Task: estimate the r2SCAN with HSE06 band edges result for a Na_Al center in ordered Ga0.25Al0.75P (space group #215) (ordered alloy) (remark: may be too deep; a charge may not be stable).
Answer: (+1/0) defect level above the top of the valence band 0.48 eV and donor ionization energy (+1/0) 1.83 eV

Task: estimate the DD-PBE0 on r2SCAN geometries result for a single interstitial Ir atom in a-CaMgSi2O6 (ensemble mean over amorphous models, lowest-energy site in each) (remark: not checked against measurements; a learned potential made the glass).
Answer: (+3/+2) defect level above the top of the valence band 3.68 eV, (+2/+1) defect level above the top of the valence band 4.06 eV, (+1/0) defect level above the top of the valence band 4.73 eV and acceptor ionization energy (0/-1) 4.77 eV

Q: What does HISS give for a V_O center in zircon (ZrSiO4) (net magnetization 1 μB (q = -1), 0 μB (q = -2), metastable geometry for q = -1) (remark: the spin is unsure; this method missed its lab check)?
A: The (-1/-2) defect level above the top of the valence band is 6.73 eV and the (-1/-2) defect level below the bottom of the conduction band is 0.69 eV.

Task: estimate the HSE06 result for the in-layer Pd interstitial defect in free-standing ML 2H-MoSe2 (remark: the defect holds the carrier little better than the perfect sheet does; the same atoms are lower as another defect; such values missed their lab check).
Answer: (-1/-2) defect level above the top of the valence band 2.32 eV, (-1/-2) defect level below the bottom of the conduction band -0.34 eV and CTL (-1/-2) w.r.t. vacuum -3.40 eV

Task: estimate the HSE06 result for an adatom of Pd on free-standing monolayer GaS (remark: the same atoms are lower as another defect; such values missed their lab check).
Answer: acceptor ionization energy (0/-1) 2.91 eV, (0/-1) defect level below the bottom of the conduction band 0.33 eV and CTL (0/-1) w.r.t. vacuum -3.86 eV

Task: estimate the DD-r2SCAN result for Cr on Ti's site in anatase TiO2 (space group I41/amd) (net spin 2 μB at charge +2 and 1 μB at charge +1) (remark: the same atoms are lower as another defect; the spin is unsure; the host itself traps this carrier about as well).
Answer: (+2/+1) defect level above the top of the valence band 0.92 eV and (+2/+1) defect level below the bottom of the conduction band 3.05 eV

Task: estimate the HSE06 result for isolated rhenium adatom on an unsupported 2H-MoS2 monolayer (remark: the same atoms are lower as another defect; such values missed their lab check).
Answer: (+2/+1) defect level above the top of the valence band -0.45 eV, (+2/+1) defect level below the bottom of the conduction band 2.67 eV, CTL (+2/+1) w.r.t. vacuum -6.82 eV, (+1/0) defect level above the top of the valence band 0.84 eV, donor ionization energy (+1/0) 1.38 eV and CTL (+1/0) w.r.t. vacuum -5.54 eV

Q: What does DD-r2SCAN give for the Ga_In-V_In associate in bixbyite In2O3 (space group #206) (lowest-energy configuration for each charge state) (remark: its two charges lie on unlike sites or axes; not checked against measurements)?
A: The (-1/-3) defect level above the top of the valence band is 2.69 eV, the pressure dependence of the (-1/-3) level above EV, d(ET − EV)/dP is 28 meV/GPa and the pressure coefficient of EC − ε(-1/-3) is 7 meV/GPa.

Q: What does DD-r2SCAN give for the Cd_Ga-Li_i associate in GaN (lowest-energy configuration for each charge state) (remark: not checked against measurements)?
A: The (+1/0) defect level above the top of the valence band is 0.31 eV, the pressure dependence of the (+1/0) level above EV, d(ET − EV)/dP is -3 meV/GPa and the pressure coefficient of EC − ε(+1/0) is 40 meV/GPa.

Task: estimate the DD-r2SCAN result for P on O's site in wurtzite ZnO (space group P63mc) (net spin 0 μB at charge +1 and 1 μB at charge 0) (remark: one charge is never the lowest (negative U)).
Answer: (+1/0) defect level above the top of the valence band 1.53 eV and donor ionization energy (+1/0) 1.82 eV

Q: What does r2SCAN give for the C_Si-Mg_Si associate in beta-Si3N4 (space group #176) (lowest-energy configuration for each charge state) (remark: not checked against measurements)?
A: The acceptor ionization energy (0/-1) is 1.12 eV, the pressure dependence of the (0/-1) level above EV, d(ET − EV)/dP is 17 meV/GPa and the pressure coefficient of EC − ε(0/-1) is -2 meV/GPa.

Task: estimate the dielectric-dependent range-separated hybrid r2SCAN result for P on W's site in free-standing monolayer 2H-WSe2 (remark: such values missed their lab check).
Answer: (+1/0) defect level above the top of the valence band 0.44 eV, donor ionization energy (+1/0) 2.13 eV, CTL (+1/0) w.r.t. vacuum -5.32 eV, acceptor ionization energy (0/-1) 1.33 eV, (0/-1) defect level below the bottom of the conduction band 1.25 eV and CTL (0/-1) w.r.t. vacuum -4.44 eV